First-principles data

r2SCAN predicts that NiZr3 (P4/mmm) has a mean Bader atomic volume of zirconium of 19.4 Å3 and a mean Bader atomic volume of nickel of 19.3 Å3.
r2SCAN predicts that Al6VHf (P4/mmm) has a mean Bader atomic volume of hafnium of 16.8 Å3, a mean Bader atomic volume of vanadium of 14.9 Å3 and a mean Bader atomic volume of aluminum of 15.7 Å3.
r2SCAN predicts that Mg3GaN (Pm-3m) has a mean Bader atomic volume of magnesium of 5.9 Å3, a mean Bader atomic volume of gallium of 39.3 Å3 and a mean Bader atomic volume of nitrogen of 20.4 Å3.
r2SCAN gives SnCu4Ca2Ge3 (P-4m2) a mean Bader atomic volume of calcium of 13.9 Å3, a mean Bader atomic volume of copper of 16.4 Å3, a mean Bader atomic volume of tin of 23.1 Å3 and a mean Bader atomic volume of germanium of 21.7 Å3.
r2SCAN gives Zn6AgFe (P4/mmm) a mean Bader atomic volume of iron of 13.1 Å3, a mean Bader atomic volume of silver of 17.4 Å3 and a mean Bader atomic volume of zinc of 13.5 Å3.
r2SCAN gives TiNiRuIr (Pmmm) a mean Bader atomic volume of titanium of 8.5 Å3, a mean Bader atomic volume of nickel of 11.3 Å3, a mean Bader atomic volume of ruthenium of 15.3 Å3 and a mean Bader atomic volume of iridium of 17.8 Å3.
r²SCAN+rVV10 gives In3MgNa3Br8 (R-3m) a mean Bader atomic volume of sodium of 9.5 Å3, a mean Bader atomic volume of magnesium of 6.1 Å3, a mean Bader atomic volume of indium of 31.5 Å3 and a mean Bader atomic volume of bromine of 39.9 Å3.
r²SCAN+rVV10 predicts that RuAuTe4 (P2/m) has a mean Bader atomic volume of gold of 23.9 Å3, a mean Bader atomic volume of ruthenium of 17.8 Å3 and a mean Bader atomic volume of tellurium of 28.9 Å3.
r2SCAN gives CuRh3Mg4 (I4/mmm) a mean Bader atomic volume of magnesium of 5.3 Å3, a mean Bader atomic volume of rhodium of 25.7 Å3 and a mean Bader atomic volume of copper of 20.0 Å3.
r²SCAN+U gives NbCrCaSrO6 (Pc) a mean Bader atomic volume of strontium of 15.1 Å3, a mean Bader atomic volume of calcium of 11.8 Å3, a mean Bader atomic volume of chromium of 7.5 Å3, a mean Bader atomic volume of niobium of 8.7 Å3 and a mean Bader atomic volume of oxygen of 12.6 Å3.
r2SCAN gives Au2Cu3La (P6/mmm) a mean Bader atomic volume of lanthanum of 21.6 Å3, a mean Bader atomic volume of copper of 14.7 Å3 and a mean Bader atomic volume of gold of 20.8 Å3.
r2SCAN predicts that W3Hf2Si4 (P2_1/c) has a mean Bader atomic volume of hafnium of 13.5 Å3, a mean Bader atomic volume of tungsten of 16.5 Å3 and a mean Bader atomic volume of silicon of 15.5 Å3.
r2SCAN gives Sr2CuTaO6 (C2/m) a mean Bader atomic volume of strontium of 16.0 Å3, a mean Bader atomic volume of copper of 8.6 Å3, a mean Bader atomic volume of tantalum of 8.9 Å3 and a mean Bader atomic volume of oxygen of 13.0 Å3.
r2SCAN gives PtIr5 (Cmmm) a mean Bader atomic volume of iridium of 14.3 Å3 and a mean Bader atomic volume of platinum of 14.8 Å3.
r²SCAN+rVV10 predicts that AuEuSrSb (F-43m) has a mean Bader atomic volume of strontium of 19.3 Å3, a mean Bader atomic volume of europium of 21.6 Å3, a mean Bader atomic volume of gold of 34.0 Å3 and a mean Bader atomic volume of antimony of 41.0 Å3.
r2SCAN gives NiFeB (Pnma) a mean Bader atomic volume of iron of 9.3 Å3, a mean Bader atomic volume of nickel of 9.7 Å3 and a mean Bader atomic volume of boron of 8.1 Å3.
r2SCAN gives Rb3Sc2CrS6 (C2/m) a mean Bader atomic volume of rubidium of 25.6 Å3, a mean Bader atomic volume of scandium of 10.3 Å3, a mean Bader atomic volume of chromium of 10.4 Å3 and a mean Bader atomic volume of sulfur of 28.9 Å3.
r²SCAN+rVV10 gives C10H14F6N2O4V2 (P-1) a mean Bader atomic volume of nitrogen of 13.3 Å3, a mean Bader atomic volume of hydrogen of 3.6 Å3, a mean Bader atomic volume of vanadium of 7.2 Å3, a mean Bader atomic volume of carbon of 10.0 Å3, a mean Bader atomic volume of oxygen of 16.4 Å3 and a mean Bader atomic volume of fluorine of 14.6 Å3.
r2SCAN predicts that In6ZnAu10 (C2/m) has a mean Bader atomic volume of gold of 22.6 Å3, a mean Bader atomic volume of zinc of 14.9 Å3 and a mean Bader atomic volume of indium of 17.5 Å3.
r²SCAN+rVV10 gives InCs3I4 (Cmmm) a mean Bader atomic volume of cesium of 41.7 Å3, a mean Bader atomic volume of indium of 36.2 Å3 and a mean Bader atomic volume of iodine of 60.9 Å3.
r²SCAN+U predicts that Rb2Np3O14Te2 (P-1) has a mean Bader atomic volume of rubidium of 26.5 Å3, a mean Bader atomic volume of neptunium of 14.3 Å3, a mean Bader atomic volume of tellurium of 22.5 Å3 and a mean Bader atomic volume of oxygen of 16.3 Å3.
r2SCAN predicts that Ba3Li4P4 (Immm) has a mean Bader atomic volume of lithium of 4.0 Å3, a mean Bader atomic volume of barium of 27.0 Å3 and a mean Bader atomic volume of phosphorus of 38.0 Å3.
r²SCAN+rVV10 gives C15H10Cl2O (P-1) a mean Bader atomic volume of carbon of 10.3 Å3, a mean Bader atomic volume of hydrogen of 6.0 Å3, a mean Bader atomic volume of oxygen of 18.2 Å3 and a mean Bader atomic volume of chlorine of 30.6 Å3.
r²SCAN+rVV10 predicts that GdRbTe2 (R-3m) has a mean Bader atomic volume of rubidium of 29.7 Å3, a mean Bader atomic volume of gadolinium of 19.1 Å3 and a mean Bader atomic volume of tellurium of 50.4 Å3.
r2SCAN predicts that PdLa4O7 (C2/m) has a mean Bader atomic volume of lanthanum of 18.3 Å3, a mean Bader atomic volume of palladium of 17.2 Å3 and a mean Bader atomic volume of oxygen of 13.6 Å3.
r2SCAN predicts that Al7Ag2Ca2Sr (R-3m) has a mean Bader atomic volume of strontium of 18.8 Å3, a mean Bader atomic volume of calcium of 14.5 Å3, a mean Bader atomic volume of silver of 25.1 Å3 and a mean Bader atomic volume of aluminum of 21.4 Å3.
r2SCAN predicts that NaLaScNbO6 (C2/m) has a mean Bader atomic volume of sodium of 9.1 Å3, a mean Bader atomic volume of lanthanum of 17.5 Å3, a mean Bader atomic volume of scandium of 8.2 Å3, a mean Bader atomic volume of niobium of 8.9 Å3 and a mean Bader atomic volume of oxygen of 14.0 Å3.
r2SCAN gives CaNiPd2Ga4 (R-3m) a mean Bader atomic volume of calcium of 14.9 Å3, a mean Bader atomic volume of nickel of 12.6 Å3, a mean Bader atomic volume of palladium of 20.8 Å3 and a mean Bader atomic volume of gallium of 16.7 Å3.
r2SCAN predicts that K2TlGaO4 (I-4) has a mean Bader atomic volume of potassium of 19.2 Å3, a mean Bader atomic volume of thallium of 19.8 Å3, a mean Bader atomic volume of gallium of 9.4 Å3 and a mean Bader atomic volume of oxygen of 16.8 Å3.
r2SCAN predicts that Ru5Nb4Sc (P4/mmm) has a mean Bader atomic volume of scandium of 9.9 Å3, a mean Bader atomic volume of niobium of 13.2 Å3 and a mean Bader atomic volume of ruthenium of 19.2 Å3.
r2SCAN gives BaGd2PtO5 (P4/mbm) a mean Bader atomic volume of barium of 22.4 Å3, a mean Bader atomic volume of gadolinium of 13.8 Å3, a mean Bader atomic volume of platinum of 18.2 Å3 and a mean Bader atomic volume of oxygen of 12.3 Å3.
r2SCAN predicts that InAuZr6 (P4/mmm) has a mean Bader atomic volume of zirconium of 19.1 Å3, a mean Bader atomic volume of gold of 29.8 Å3 and a mean Bader atomic volume of indium of 28.4 Å3.